When I substituting for Se (site 1 of 3) in InGa3Se3S (P3m1) (1 in 12) is calculated with PBE+D3(BJ) (remark: doubtful), the substitution energy is 1.05 eV.

We ran DFT (r2SCAN) on the In(Hg) defect in As1 Hg1 K1 (P63/mmc) (1 out of 8) and found that its substitution energy is 0.23 eV.